DFT results

According to HSE12s, the point defect Se_S (site 1 of 2) in Zr6B2CS3 (P-1) (1 out of 9) has a density of electronic states g(E) within roughly 0.4 eV on either side of the Fermi level of 0.269 states/eV per atom.